Calculated properties

intermediate in the gas-phase formation of Zr(C2H5)2Cl2 and Zn(C2H5)Cl from Zr(C2H5)Cl3 and Zn(C2H5)2 via ligand exchange, multiplicity 1, old and new bonds coexisting, off-pathway; r2SCAN-D4//ωB97X-D3(BJ) (remark: not checked against measurements); enthalpy at 298 K relative to the separated reactants -42.2 kJ/mol